First-principles data

At the TASK level, the sulfur vacancy with an added fluorine atom near the interface of amorphous Al$_{2}$O$_{3}$ deposited on monolayer MoS$_{2}$ (1.5 Å into the monolayer MoS2 from interface 1) (remark: one site in one model; one charge is only metastable; the same calculation in HSE06 missed its lab check) shows a transition level above valence band of monolayer MoS2 (0/-1) of 2.08 eV.

At the TASK level, S at the O site near the interface of a-HfO$_{2}$ on ML MoS$_{2}$ (1.4 Å into the amorphous HfO2 from interface 2, at a site bonded to 3 Hf) (remark: one site in one model; a metastable level in HSE06; a nearby site is lower; a lower state of another sort isn't counted; includes a wider rearrangement of the stack; its depth differs with its charge; the same calculation in HSE06 missed its lab check) shows a transition level above valence band of monolayer MoS2 (+4/+3) of 1.22 eV.